{"compound": "V2SiO4", "space_group": "Fd-3m, no. 227", "method": "r²SCAN+U", "modulus of elasticity in shear [GPa]": 109, "elastic modulus [GPa]": 278, "Poisson's ratio ν": 0.27, "mass per unit volume [g/cm³]": 4.61, "bulk modulus [GPa]": 204, "universal anisotropy factor A_U": 0.15}
{"compound": "Y2Ni2Sn intermetallic", "space_group": "P4/mbm, no. 127", "method": "r2SCAN", "modulus of elasticity in shear [GPa]": 37.3, "elastic modulus [GPa]": 98.4, "Poisson's ratio ν": 0.32, "mass per unit volume [g/cm³]": 6.95, "bulk modulus [GPa]": 91.5, "universal anisotropy factor A_U": 0.43}
{"compound": "MgAg6In intermetallic", "space_group": "Amm2, no. 38", "method": "r2SCAN", "modulus of elasticity in shear [GPa]": 21.7, "elastic modulus [GPa]": 60.4, "Poisson's ratio ν": 0.39, "mass per unit volume [g/cm³]": 9.13, "bulk modulus [GPa]": 90.8, "universal anisotropy factor A_U": 1.2}
{"compound": "MnP2O6", "space_group": "C2/c, no. 15", "expt.": "MnP2O6 (amorphous): density 2.92 g/cm³ (melt-quenched glass)", "method": "r²SCAN+U", "modulus of elasticity in shear [GPa]": 29.5, "elastic modulus [GPa]": 75.5, "Poisson's ratio ν": 0.28, "mass per unit volume [g/cm³]": 3.09, "bulk modulus [GPa]": 54.8, "universal anisotropy factor A_U": 0.97}
{"compound": "Pd4Zn2GaGe (palladium zinc gallium germanide)", "space_group": "P4/mmm, no. 123", "method": "r2SCAN", "modulus of elasticity in shear [GPa]": 31.6, "elastic modulus [GPa]": 88.8, "Poisson's ratio ν": 0.41, "mass per unit volume [g/cm³]": 10.1, "bulk modulus [GPa]": 156, "universal anisotropy factor A_U": 3.8}
{"compound": "Zr8C3Bi2N3", "space_group": "P-3m1, no. 164", "method": "r2SCAN", "modulus of elasticity in shear [GPa]": 85.4, "elastic modulus [GPa]": 220, "Poisson's ratio ν": 0.29, "mass per unit volume [g/cm³]": 8.26, "bulk modulus [GPa]": 170, "universal anisotropy factor A_U": 0.09}
{"compound": "Ca3SeO10Te2", "space_group": "P2_1, no. 4", "method": "r2SCAN", "modulus of elasticity in shear [GPa]": 18.4, "elastic modulus [GPa]": 48.7, "Poisson's ratio ν": 0.33, "mass per unit volume [g/cm³]": 4.08, "bulk modulus [GPa]": 42.6, "universal anisotropy factor A_U": 4.0}
{"compound": "LaRuSn3 intermetallic", "space_group": "Pm-3n, no. 223", "method": "r2SCAN", "modulus of elasticity in shear [GPa]": 37.1, "elastic modulus [GPa]": 98.5, "Poisson's ratio ν": 0.33, "mass per unit volume [g/cm³]": 8.36, "bulk modulus [GPa]": 95.1, "universal anisotropy factor A_U": 0.18}
{"compound": "V2W3Ru intermetallic", "space_group": "I4_1/amd, no. 141", "method": "r2SCAN", "modulus of elasticity in shear [GPa]": 126, "elastic modulus [GPa]": 329, "Poisson's ratio ν": 0.30, "mass per unit volume [g/cm³]": 14.2, "bulk modulus [GPa]": 281, "universal anisotropy factor A_U": 0.08}
{"compound": "Sc2Hf3N4", "space_group": "P-3m1", "method": "r2SCAN", "modulus of elasticity in shear [GPa]": 145, "elastic modulus [GPa]": 354, "Poisson's ratio ν": 0.22, "mass per unit volume [g/cm³]": 9.84, "bulk modulus [GPa]": 213, "universal anisotropy factor A_U": 0.17}
{"compound": "Ca2Ir3ZnGa4 intermetallic", "space_group": "P-4m2, no. 115", "method": "r2SCAN", "modulus of elasticity in shear [GPa]": 26.8, "elastic modulus [GPa]": 74.5, "Poisson's ratio ν": 0.39, "mass per unit volume [g/cm³]": 9.15, "bulk modulus [GPa]": 110, "universal anisotropy factor A_U": 0.46}
{"compound": "LaSr2SbO6", "space_group": "R-3, no. 148", "expt.": "LaSr2SbO6 (cubic, Fm-3m): density 5.91 g/cm³", "method": "r2SCAN", "modulus of elasticity in shear [GPa]": 49.4, "elastic modulus [GPa]": 131, "Poisson's ratio ν": 0.33, "mass per unit volume [g/cm³]": 5.80, "bulk modulus [GPa]": 125, "universal anisotropy factor A_U": 1.1}